{"formula": "CoGe4Mn2RuY2", "sg": "C222, orthorhombic", "xc": "optB88-vdW", "remark": "doubtful: it includes the strain energy of another functional's geometry", "formation energy per atom [eV/atom]": -0.55}